When Ru2Al3 (I4/mmm) is calculated with r²SCAN, the root-mean-square band velocity at E_F is 6.54 10⁵ m/s and the maximum-to-minimum plasma frequency ratio is 1.62. We ran r²SCAN on Lu2IrGeTe (R3m) and found that its root-mean-square band velocity at E_F is 4.44 10⁵ m/s and its ω_p,mid/ω_p,min is 4.3. We ran r²SCAN on VFeCo (I4mm) and found that its root-mean-square band velocity at E_F is 3.62 10⁵ m/s and its majority-minus-minority spin difference in the squared Drude plasma frequency Δ(ω_p²) is -2.1 eV². When CsNb3Sn5 (P6/mmm) is calculated with r²SCAN, the root-mean-square band velocity at E_F is 5.52 10⁵ m/s and the ω_p,mid/ω_p,min is 3.3. When Ni5Al3 (Cmmm) is calculated with r²SCAN, the root-mean-square band velocity at E_F is 3.90 10⁵ m/s. When BaPd2Bi2 (P4/nmm) is calculated with r²SCAN, the root-mean-square band velocity at E_F is 5.15 10⁵ m/s and the ω_p,mid/ω_p,min is 2.6. We ran r²SCAN on BaPdP (P2_13) and found that its root-mean-square band velocity at E_F is 2.73 10⁵ m/s. We ran r²SCAN on MgNi2Sb (Fm-3m) and found that its root-mean-square band velocity at E_F is 6.81 10⁵ m/s. We ran r²SCAN on PaWBeB (P2_12_12_1) and found that its root-mean-square band velocity at E_F is 1.78 10⁵ m/s. We ran r²SCAN on CoCuAl2 (Fm-3m) and found that its root-mean-square band velocity at E_F is 4.94 10⁵ m/s. We ran r²SCAN on Ni2PdZn2 (I4/mmm) and found that its root-mean-square band velocity at E_F is 5.28 10⁵ m/s. When YRuSi (Pnma) is calculated with r²SCAN, the root-mean-square band velocity at E_F is 2.77 10⁵ m/s.